DFT results

Compound & Space group & System & Functional & Volume [A^3/atom] \\
\hline
Co2PtNi2 intermetallic & R3m & +3.6% biaxial strain in the (11-20) plane & SevenNet-l3i5 (machine-learned potential) & 12.7 \\
hafnium zirconium titanium oxide Hf2ZrTiO8 & Pmm2 & at 1.5 GPa & PET-OMAD-S+D3(BJ) (machine-learned potential) & 10.4 \\
hafnium titanium nitride HfTiN2 & P-6m2 & - & SCAN & 10.5 \\
Pd4GeSi & P-6m2 & - & GGA-PBE & 14.9 \\